DFT results

| Formula | Space group | System | Theory | Remark | Surface formation energy [J/m²] |
|---|---|---|---|---|---|
| (112̄0) CuAl₃ surface | R3̄m | t_film = 5.7 Å | DFT-PBEsol | doubtful: it includes the strain energy of another functional's geometry | 1.29 |
| (112̄0) SrZn₂Sb₂ surface | P3̄m1 | t_film = 4.6 Å | r2SCAN+D4 | doubtful: it includes the strain energy of another functional's geometry | 0.52 |